- Ca3CdCl8 in R-3m: r2SCAN+rVV10 4d-projected electron count per Cd site in the occupied bands 10, DOS-weighted average of E − E_VBM over occupied Cd 4d states -6.36 eV, 3p-projected electron count per Cl site in the occupied bands 5.7, DOS-weighted average of E − E_VBM over occupied Cl 3p states -1.27 eV
- Zr4Ta3 in P6/mmm: r2SCAN meta-GGA 4d-projected electron count per Zr site in the occupied bands 3.0, centre of gravity of the occupied Zr 4d states with respect to the Fermi energy -1.16 eV, 5d-projected electron count per Ta site in the occupied bands 4.1, centre of gravity of the occupied Ta 5d states with respect to the Fermi energy -1.44 eV
- La2Rh2AuSi3 in Amm2: r2SCAN meta-GGA 5d-projected electron count per Au site in the occupied bands 9.5, centre of gravity of the occupied Au 5d states with respect to the Fermi energy -5.54 eV, 3p-projected electron count per Si site in the occupied bands 2.9, centre of gravity of the occupied Si 3p states with respect to the Fermi energy -3.34 eV
- CaEu2MoO6 in P2_1/c: r2SCAN meta-GGA 5d-projected electron count per Eu site in the occupied bands 0.9, centre of gravity of the occupied Eu 5d states with respect to the Fermi energy -4.98 eV, 4f-projected electron count per Eu site in the occupied bands 6.7, centre of gravity of the occupied Eu 4f states with respect to the Fermi energy -0.33 eV, 4d-projected electron count per Mo site in the occupied bands 3.5, centre of gravity of the occupied Mo 4d states with respect to the Fermi energy -6.13 eV
- Ba4(HF2)(PF6)3F4 in P-1: r2SCAN meta-GGA 2p-projected electron count per F site in the occupied bands 5.6, DOS-weighted average of E − E_VBM over occupied F 2p states -3.11 eV
- C6H12N2O7Te in P-1: r2SCAN+rVV10 2p-projected electron count per C site in the occupied bands 2.7, DOS-weighted average of E − E_VBM over occupied C 2p states -4.62 eV, 1s-projected electron count per H site in the occupied bands 0.5, DOS-weighted average of E − E_VBM over occupied H 1s states -6.00 eV, 2p-projected electron count per O site in the occupied bands 5.0, DOS-weighted average of E − E_VBM over occupied O 2p states -2.86 eV
- YbAtF in P4/nmm: r2SCAN+rVV10 2p-projected electron count per F site in the occupied bands 5.6, DOS-weighted average of E − E_VBM over occupied F 2p states -8.65 eV
- HfGa2 in Imma: r2SCAN meta-GGA 5d-projected electron count per Hf site in the occupied bands 3.2, centre of gravity of the occupied Hf 5d states with respect to the Fermi energy -2.57 eV, 4s-projected electron count per Ga site in the occupied bands 0.9, centre of gravity of the occupied Ga 4s states with respect to the Fermi energy -7.82 eV, 4p-projected electron count per Ga site in the occupied bands 2.2, centre of gravity of the occupied Ga 4p states with respect to the Fermi energy -4.22 eV
- Li4MnTiO6 in C2: r2SCAN+U 3d-projected electron count per Mn site in the occupied bands 4.8, DOS-weighted average of E − E_VBM over occupied Mn 3d states -3.53 eV, 3d-projected electron count per Ti site in the occupied bands 1.9, DOS-weighted average of E − E_VBM over occupied Ti 3d states -3.08 eV, 2p-projected electron count per O site in the occupied bands 5.1, DOS-weighted average of E − E_VBM over occupied O 2p states -2.19 eV
- RbNiPuSe3 in P2_1/m: r2SCAN+rVV10 4p-projected electron count per Rb site in the occupied bands 6.0, centre of gravity of the occupied Rb 4p states with respect to the Fermi energy -11.23 eV, 3d-projected electron count per Ni site in the occupied bands 8.7, centre of gravity of the occupied Ni 3d states with respect to the Fermi energy -2.18 eV, 6d-projected electron count per Pu site in the occupied bands 2.3, 5f-projected electron count per Pu site in the occupied bands 5.2
- Sc5InGe2 in I4/mcm: r2SCAN meta-GGA 3d-projected electron count per Sc site in the occupied bands 1.8, centre of gravity of the occupied Sc 3d states with respect to the Fermi energy -1.57 eV, 5s-projected electron count per In site in the occupied bands 1.3, centre of gravity of the occupied In 5s states with respect to the Fermi energy -5.87 eV, 5p-projected electron count per In site in the occupied bands 3.0, centre of gravity of the occupied In 5p states with respect to the Fermi energy -1.67 eV
- ScMg2Pd2Zn2 in C2/m: r2SCAN meta-GGA 3d-projected electron count per Sc site in the occupied bands 1.9, centre of gravity of the occupied Sc 3d states with respect to the Fermi energy -2.39 eV, 4d-projected electron count per Pd site in the occupied bands 9.5, centre of gravity of the occupied Pd 4d states with respect to the Fermi energy -3.54 eV, 3d-projected electron count per Zn site in the occupied bands 10, centre of gravity of the occupied Zn 3d states with respect to the Fermi energy -7.58 eV